Computed values

(110) Cd2Mn3O8 surface (space group C2/m, No. 12), film thickness 5.0 Å by HSE06 (remark: not the ground state) -> mean distance to the nearest neighbour 1.859 Å, distance between the film's outermost nuclei 3.920 Å, shortest distance between two atoms 1.684 Å